DFT results

PBEsol on r2SCAN+rVV10 geometries run on rutile TiO2 with 1 Nd for Ti and 1 interstitial H in 16 formula units, lowest arrangement found, stress-free, space group P1, the ideal rutile cell's axes a ≤ b (remark: not checked against measurements; the rutile cell is partly reconstructed; the rutile cell can't hold a distortion that may lower it) finished: average a-axis dynamical effective charge of titanium = 5.92 e, average Ti Born charge Z* parallel to b = 5.92 e, site-averaged BEC of Ti along c = 7.13 e, average a-axis dynamical effective charge of neodymium = 4.38 e, average Nd Born charge Z* parallel to b = 4.34 e, site-averaged BEC of Nd along c = 4.86 e
PBEsol on r2SCAN+rVV10 geometries run on TiO2:Ga,P (rutile, 1 Ga_Ti + 1 P_Ti in 16 f.u.), space group P1, lowest-energy configuration sampled, fully relaxed at zero pressure, a ≤ b in the parent rutile frame (remark: not checked against measurements; the rutile cell can't hold a distortion that may lower it) finished: average a-axis dynamical effective charge of titanium = 5.73 e, average Ti Born charge Z* parallel to b = 5.81 e, site-averaged BEC of Ti along c = 7.18 e, average a-axis dynamical effective charge of phosphorus = 4.29 e, average P Born charge Z* parallel to b = 4.05 e, site-averaged BEC of P along c = 4.64 e